{"formula": "AlB₂As₃", "sg": "P3m1", "xc": "DFT-LDA", "near-Fermi-level density of states (DOS, window half-width ≈ 0.4 eV) [states/eV per atom]": 0.234}
{"formula": "NbMo₃S₈", "sg": "P6̄m2", "case": "+3% equibiaxial strain in (0001)", "xc": "DFT-LDA", "remark": "doubtful", "near-Fermi-level density of states (DOS, window half-width ≈ 0.4 eV) [states/eV per atom]": 0.201}
{"formula": "TaNb₃Se₈", "sg": "P2/m", "xc": "GFN1-xTB (tight binding)", "near-Fermi-level density of states (DOS, window half-width ≈ 0.4 eV) [states/eV per atom]": 1.228}
{"formula": "Y3Ni6Si2", "sg": "Im-3m", "case": "-1.2% uniaxial strain along [111]", "xc": "DFT (PBEsol)", "remark": "doubtful: the average over energy may be far from the value at the Fermi level itself, and can even change the other way", "near-Fermi-level density of states (DOS, window half-width ≈ 0.4 eV) [states/eV per atom]": 0.772}